Calculated properties

According to DFT (PBEsol), Nb₂WTiC₄ (No. 156) has a V/N of 10.9 Å^3/atom.

According to r2SCAN meta-GGA, ordered MgSe₀.₅Te₀.₅ (No. 122) has a frequency of the lowest Γ-point optical mode (negative values denote imaginary frequencies) of 67.61 cm-1, an average κL at room temperature of 10.98 W/(m·K), a κph(300 K) perpendicular to the c axis of 11.01 W/(m·K), a lattice thermal conductivity in the c direction at room temperature of 10.94 W/(m·K) and an isotopically pure lattice thermal conductivity κ_pure at room temperature, averaged over x, y and z of 11.53 W/(m·K).

At the PET-OMat-S (machine-learned potential) level, MgCd3Zn2Se6 (P3m1) (+2.4% biaxial strain in the (11-20) plane, other dimensions held) shows a frequency of the lowest Γ-point optical mode (negative values denote imaginary frequencies) of 25.00 cm-1.

At the r2SCAN+SOC level, ordered Ba₀.₅Sr₀.₅InN (No. 74) shows an average DOS within approximately ±0.4 eV of the Fermi level of 0.195 states/eV per atom and an energy of mixing ΔE_mix (reference states: SrInN and BaInN, both in space group P4/nmm) of 18.51 meV/atom.